- Cu(C) Σ11 (113)/[11̄0] symmetric tilt grain boundary, fcc Cu host with C at the boundary, one solute atom per 0.85 nm²: DFT (PBEsol) (remark: the same calculation in r2SCAN missed its lab check) segregation energy from an interstitial site in bulk Cu (negative if bound) (most stable site) -0.79 eV
- O at the Cu(111)/C-terminated 3C-SiC(1̄1̄1̄) coincidence interface, one solute atom per 0.72 nm², matched at 13:9 surface cells, rotated by 13.9°, SiC strained by -1.4% and -1.4%: DFT (PBEsol) (remark: not checked against measurements; an idealized interface, with no sites tried inside the SiC) segregation energy from an interstitial site in bulk Cu (negative if bound) (most stable site) -1.13 eV